Computed values

At the DFT-r2SCAN level, Zr8C3N4 (C2/m) shows a real part ε_1 of the complex permittivity for 633 nm light of -2.4 and an imaginary dielectric function ε_2(633 nm) of 16.